Simulation summary

r2SCAN's bands fitted to HSE06's (with spin-orbit coupling) predicts that ScInSe2 (scandium indium selenide) in R-3m, rhombohedral (temperature: 600, bands: hse06, doping: 19) has an E_g used (HSE06+SOC, < 0 for band overlap) of 0.44 eV.

Boltzmann equation in PET-MAD, on a structure that the potential relaxed and DFT didn't gives cristobalite-type boron orthophosphate (temperature: 300) a relative coherence contribution to the lattice thermal conductivity at 300 K (BTE, machine-learned potential) of 0.50 %, a four-phonon scattering rate normalized to the total rate for heat-carrying phonons at 300 K (BTE with MLP force constants) of 8.9 %, a mean free path above which phonons carry half of the heat at 300 K (Boltzmann transport, machine-learned potential) of 42.4 nm, a phonon thermal conductivity along a at 300 K from the BTE with MLIP force constants of 47.51 W/m·K, a lattice thermal conductivity along the b axis at 300 K from the Boltzmann transport equation with a machine-learning potential of 47.51 W/m·K and a phonon thermal conductivity along the c axis at 300 K from the BTE with an ML potential of 40.08 W/m·K.

HSE06 hybrid DFT predicts that TlReO4 in I41/a has a theoretical E_g (direct) of 3.82 eV and a bandgap calculated with spin–orbit coupling (SOC) of 3.68 eV.

r2SCAN meta-GGA predicts that the (11-22) face of MoP (molybdenum monophosphide) in P-6m2, hexagonal has an E_vac − E_F of 4.54 eV.